DFT results

Within r2SCAN meta-GGA, a (210)-oriented TiCa4As4 surface (space group P-43n, #218) (remark: may be polar) is found to have a surface energy of 0.87 J/m2.
The (2-1-13) surface of Ti6C (space group R-3) was studied in r2SCAN meta-GGA, where its surface energy equals 2.12 J/m2.